wurtzite GaN with Ca on 8.33% of the cation sites and Nb on 4.17% of the cation sites, stress-free, one quasi-random Ga42Ca4Nb2N48 cell / HSE06 (remark: not checked against measurements) / open-circuit longitudinal sound velocity along the c axis 7.50 km/s
wurtzite ZnO with Cd on 8.33% of the cation sites, (0001) film at +3% biaxial strain, one quasi-random Zn44Cd4O48 cell / r²SCAN (remark: not checked against measurements) / open-circuit longitudinal sound velocity along the c axis 5.67 km/s
wz-Al<sub>0.67</sub>Sc<sub>0.33</sub>N:Ca,Ti with 8.33% Ca and 8.33% Ti as percentages of all cation sites, no applied stress, one SQS realization with cell contents Al<sub>24</sub>Sc<sub>16</sub>Ti<sub>4</sub>Ca<sub>4</sub>N<sub>48</sub> / HSE06 / open-circuit longitudinal sound velocity along the c axis 8.09 km/s
wz-GaN:Sr,Zr with 8.33% Sr and 8.33% Zr as percentages of all cation sites, no applied stress, one SQS realization with cell contents Ga<sub>40</sub>Sr<sub>4</sub>Zr<sub>4</sub>N<sub>48</sub> / r²SCAN (remark: not checked against measurements) / open-circuit longitudinal sound velocity along the c axis 7.13 km/s
wz-Al<sub>0.67</sub>Sc<sub>0.33</sub>N:Mg,Si with 2.08% Mg and 2.08% Si as percentages of all cation sites, no applied stress, one SQS realization with cell contents Al<sub>30</sub>Sc<sub>16</sub>SiMgN<sub>48</sub> / r2SCAN+rVV10 / open-circuit longitudinal sound velocity along the c axis 8.82 km/s
wz-AlN:In,La with 16.7% In and 16.7% La as percentages of all cation sites, no applied stress, one SQS realization with cell contents Al<sub>32</sub>In<sub>8</sub>La<sub>8</sub>N<sub>48</sub> / PBEsol / open-circuit longitudinal sound velocity along the c axis 7.55 km/s
wurtzite ZnO with 25% Cd on the cation sublattice, film orientation (0001), 0% biaxial strain, Zn<sub>36</sub>Cd<sub>12</sub>O<sub>48</sub> simulation cell, one quasi-random structure / r2SCAN+rVV10 (remark: not checked against measurements) / open-circuit longitudinal sound velocity along the c axis 5.82 km/s
wz-ZnO with Ge and compensating vacancies on 2.08% and 2.08% of the cation lattice sites, respectively, no applied stress, one SQS realization with cell contents Zn<sub>46</sub>GeO<sub>48</sub> / r²SCAN (remark: not checked against measurements) / open-circuit longitudinal sound velocity along the c axis 6.31 km/s
wurtzite ZnO with Li on 4.17% of the cation sites and compensating vacancies on 2.08% of the O sites, no applied stress, one SQS realization with cell contents Zn<sub>46</sub>Li<sub>2</sub>O<sub>47</sub> / r²SCAN (remark: not checked against measurements) / open-circuit longitudinal sound velocity along the c axis 6.28 km/s
wz-GaN:Be,Ge with 4.17% Be and 4.17% Ge as percentages of all cation sites, no applied stress, one SQS realization with cell contents Ga<sub>44</sub>Be<sub>2</sub>Ge<sub>2</sub>N<sub>48</sub> / PBEsol (remark: not checked against measurements) / open-circuit longitudinal sound velocity along the c axis 8.02 km/s